DFT results

| Formula | Case | Method | Remark | C_Q(¹⁷O) [MHz] |
|---|---|---|---|---|
| low-density amorphous structure of InGaZnO4 at 5.24 grams per cubic centimetre | O atom (bonded to 1 In and 2 Ga; 2.76 Å from the defect) at an O vacancy holding one H (charge -1; as H on metal; the missing O was bonded to 1 In, 1 Ga and 1 Zn; nearest metals Ga at 1.7 Å, Zn at 1.9 Å, Zn at 2.9 Å, In at 3.2 Å and In at 3.6 Å) | LAK on r²SCAN geometries | such values missed their lab check; a learned potential made the glass; it may ionize in a larger cell; metals trap two of the electrons, and in HSE06 such forms are almost never as stable as charge +1 | 4.93 |